crystal & space group & system & theory & result \\
\hline
Ba8Ir4CuAu3 & R3m & - & LDA & DOS near EF (about ±0.4 eV) 0.678 states/eV per atom \\
In3AlO6 & R-3 & Cd substituting for Al (site 1 of 2), 1 in 4 & r²SCAN+D4 & total spin magnetic moment of the cell 1 Bohr magnetons; max. atomic spin moment ms 0.099 Bohr magnetons \\